## cubic W (space group Im-3m), random distribution of In on the W sublattice, c = 12.0/100 per lattice site
PBEsol results
typical spacing from one indium atom to the closest other indium atom: 3.00 angstrom
typical dNN(In→W): 2.77 angstrom
typical spacing from one tungsten atom to the closest other tungsten atom: 2.67 angstrom